{"compound": "an O vacancy near the interface of monoclinic HfO2(001) on amorphous SiO2", "system": "4.6 Å into the amorphous SiO2 from interface 2, at a site bonded to 2 Si", "method": "HISS", "remark": "one site in one model; shallow levels aren't counted", "stable charge with the Fermi level at the VBM of monoclinic HfO2 [e]": 2, "stable charge with the Fermi level at the CBM of monoclinic HfO2 [e]": 0.00}